DFT results

Compound & Space group & System & lab value & Theory & Remark & Result \\
\hline
ZrHfSi2 & P21/m & - & - & DFT-PBEsol & - & lattice constant a 5.240 Å; lattice constant b 3.766 Å; lattice constant c 6.884 Å; density 7.969 g/cm³; mean distance to the nearest neighbour 2.577 Å; β of the conventional cell 90.20 ° \\
SnGe$_2$STe$_2$(010) surface & #8 & thickness t = 6.3 Å & - & DFT-PBE & - & electron affinity 4.20 eV \\
ZrPtSi$_2$(100) surface & #31 & thickness t = 6.1 Å & - & DFT-PBEsol & - & work function 4.34 eV \\
Zr$_2$GeSiO$_8$ & #35 & neutral Zr monovacancy (site 2 of 2), 24 atoms/cell & - & DFT-PBE & doubtful & net spin moment of the cell 3.953 μB \\
NiAsSe & #198 & neutral Ni monovacancy, 24 atoms/cell & - & DFT-PBE & - & mean outward shift of the defect site's first shell of neighbours -0.005 Å; largest shift of a host atom 0.064 Å \\
Al3PAs2 & I-4m2 & Sn substituting for Al (next to 4 As), 1 in 15 & - & DFT-r2SCAN & - & substitution energy 2.24 eV \\
CoCu & #123 & - & - & MEAM (force field) & - & volume 11.6 Å³ per atom \\
NaFe$_4$Sb$_{12}$ & #204 & Ni dopant on a Fe site, x_Ni = 25% & - & optB86b-vdW & - & density of states within about 0.4 eV of the Fermi level 0.615 states/eV per atom; spin polarisation near the Fermi level -28.10 %; net spin moment of the cell 1.022 μB; largest spin moment on one atom 0.358 μB \\
tellurium(100) surface & #65 & thickness t = 4.5 Å & Te (P3121): work function = 4.98 eV & DFT (LDA) & - & work function 4.54 eV \\
InAlSbBi & #160 & - & - & PET-OMat-S (machine-learned potential) & - & volume 35.0 Å³ per atom \\
K$_2$Li$_8$TaNbO$_{10}$ & #1 & - & - & PW91 & doubtful: it includes the strain energy of another functional's geometry & energy of mixing from KLi4NbO5 and KLi4TaO5 in the P-1 structure -0.115 meV/atom \\
LiBiCl$_2$Br$_2$ & #65 & - & - & PBE+D3(BJ) & - & mean electronic relative permittivity 4.439; long-wavelength refractive index (mean over directions) 2.107 \\